Simulation summary

tetragonal ordered Hf<sub>0.5</sub>Zr<sub>0.5</sub>O<sub>2</sub> (P4/nbm, No. 125) / HSE06 / crystallographic density D<sub>x</sub>: 8.404 g/cc / average nearest-neighbor distance ⟨d<sub>NN</sub>⟩: 2.074 Å / lattice parameter along the a axis: 5.101 Å / lattice parameter c: 5.069 Å / mean separation ⟨d⟩ between zirconium and its 4 closest neighbors: 2.049 Å / mean separation ⟨d⟩ between hafnium and its 4 closest neighbors: 2.197 Å
Mo4Cr5 (I4/mmm) / r2SCAN / lattice parameter along the a axis: 8.958 Å / lattice parameter c: 2.999 Å
triclinic Ni<sub>5</sub>Rh<sub>4</sub>Fe<sub>4</sub> (P-1, No. 2) / BLYP / DOS within ~0.4 eV of E<sub>F</sub>: 1.115 states/eV per atom / electron spin polarization in an energy window around E<sub>F</sub>: -17.48 % / highest spin moment of any atom: 2.808 Bohr magnetons
tetragonal Pd<sub>5</sub>ZrSc<sub>4</sub>(110) surface (P4/mmm, No. 123), film 4.6 angstroms in thickness / r2SCAN / workfunction: 3.43 eV
Hf2VZn (P4/mmm), neutral Zn-on-V antisite, 32-atom cell / r2SCAN / DOS within ~0.4 eV of E<sub>F</sub>: 0.721 states/eV per atom / electron spin polarization in an energy window around E<sub>F</sub>: -28.50 % / total magnetization of the cell: 15.66 Bohr magnetons / highest spin moment of any atom: 2.122 Bohr magnetons
monoclinic Al<sub>4</sub>MgO<sub>7</sub> (C2/c, No. 15), Zn incorporated on the Al sublattice (Zn<sub>Al</sub>) (site 2 of 2), 1 in every 16 substituted / r2SCAN / calculated largest gap near E<sub>F</sub>: 4.481 eV / calculated energy gap between occupied and unoccupied states: 0.172 eV
rhombohedral Y<sub>8</sub>CN<sub>3</sub> (R-3m, No. 166), La incorporated on the Y sublattice (La<sub>Y</sub>) (next to 3 N), 1 in every 32 substituted / PBEsol / substitution energy E<sub>sub</sub>: 0.55 eV
cubic AlIrTaLi (F-43m, No. 216), neutral Ta antisite on the Li site (Ta<sub>Li</sub>), 32-atom simulation cell / PBEsol (remark: doubtful: the moment doesn't fit the electron count, so bands are partly filled on this k-mesh) / total magnetization of the cell: 1.627 Bohr magnetons / highest spin moment of any atom: 0.508 Bohr magnetons
orthorhombic VWTa<sub>2</sub>S<sub>8</sub> (Pmm2, No. 25), neutral interstitial F (F<sub>i</sub>), 24-atom simulation cell / rVV10 / maximum displacement of a host atom from its unrelaxed position: 0.705 Å
orthorhombic silicon diselenide (SiSe<sub>2</sub>) (Ibam, No. 72), Sn incorporated on the Si sublattice (Sn<sub>Si</sub>), 10% Sn substitution / HSE06+D3 / lattice parameter along the a axis: 5.898 Å / unit-cell parameter b: 10.50 Å / lattice parameter c: 5.945 Å / mean dopant-site bond length (CN = 4): 2.526 Å / ΔV/V (per-atom volumes): 2.425 %
tetragonal SnHg<sub>2</sub>SiAs<sub>4</sub>(100) surface (I-4, No. 82), film 6.0 angstroms in thickness / r2SCAN / E<sub>vac</sub> − E<sub>VBM</sub>: 5.20 eV
Ca2Pt3Cu (R-3m), Co substituting for Cu, 1 in 4 / r2SCAN+rVV10 / substitution energy E<sub>sub</sub>: 0.36 eV
tetragonal Cu<sub>2</sub>PtCo (P4mm, No. 99) / r2SCAN / lattice parameter along the a axis: 2.677 Å / lattice parameter c: 6.941 Å
rhombohedral Sn<sub>3</sub>Pt<sub>2</sub>(10-11) surface (R-3c, No. 167), film 11.1 angstroms in thickness / HSE06 (remark: doubtful: it includes the strain energy of another functional's geometry) / E<sub>surf</sub>: 1.05 J/m^2
trigonal InZnMoF<sub>6</sub>(11-20) surface (P312, No. 149), film 11.0 angstroms in thickness / PBEsol+DMFT / largest local d moment surviving at long times in the paramagnet: 2.875 Bohr magnetons / maximum equal-time d-shell moment: 2.967 Bohr magnetons
tetragonal SnPt<sub>6</sub>Nb (P4/mmm, No. 123) / HSEsol / DOS within ~0.4 eV of E<sub>F</sub>: 0.438 states/eV per atom
orthorhombic SnPb<sub>3</sub>SSe<sub>3</sub> (Amm2, No. 38), neutral Sn antisite on the S site (Sn<sub>S</sub>), vs. pure elements, 32 atoms/cell / HSE06 (remark: doubtful: it includes the strain energy of another functional's geometry) / formation enthalpy: 2.61 eV
half-Heusler TiPtGe (F-43m) / PBEsol+DMFT / largest local d moment surviving at long times in the paramagnet: 0.030 Bohr magnetons / maximum equal-time d-shell moment: 1.572 Bohr magnetons
tetragonal W<sub>2</sub>VB<sub>2</sub> (P4/mbm, No. 127), Ti incorporated on the vanadium sublattice (Ti<sub>V</sub>), 1 in every 6 substituted / HISS / DOS within ~0.4 eV of E<sub>F</sub>: 0.287 states/eV per atom
trigonal SnPtLu (P31m, No. 157) / r2SCAN+D3(BJ)-ATM+SOC / DOS within ~0.4 eV of E<sub>F</sub>: 0.326 states/eV per atom
Pb<sub>3</sub>S<sub>2</sub>I<sub>2</sub>, (110)-oriented slab, slab thickness of about 12 Å, indexed in the ordered cell, Pb atoms nearest the surface replaced with Sn / PBEsol / average nearest-neighbor distance ⟨d<sub>NN</sub>⟩: 2.791 Å / thickness between the outermost atoms: 10.35 Å / separation between a replacement atom and the closest atom in the rest of the thin film: 2.500 Å
orthorhombic AlAu<sub>2</sub>(001) surface (Pnma, No. 62), film 4.4 angstroms in thickness / r2SCAN / E<sub>surf</sub>: 1.15 J/m^2
rhombohedral Mo<sub>3</sub>Zr<sub>3</sub>N<sub>4</sub> (R32, No. 155) / r2SCAN / DOS within ~0.4 eV of E<sub>F</sub>: 0.474 states/eV per atom
monoclinic BiRhSr(010) surface (P2<sub>1</sub>/m, No. 11), film 9.0 angstroms in thickness / HSEsol (remark: doubtful: it includes the strain energy of another functional's geometry) / E<sub>surf</sub>: 0.98 J/m^2